According to DFT (PBEsol), GB diffusion of Si in the Σ5 (210)[001] symmetric tilt GB of fcc Cu (remark: the same calculation in r2SCAN missed its lab check) has a migration barrier of the Si_Cu–V_Cu complex in the [001] direction of 0.67 eV, a migration barrier of the Si_Cu–V_Cu complex in the [1-20] direction of 0.68 eV, an Em(Si_i) along [001], interstitial or interstitialcy of 0.63 eV and an Em(Si_i) along [1-20], interstitial or interstitialcy of 1.19 eV.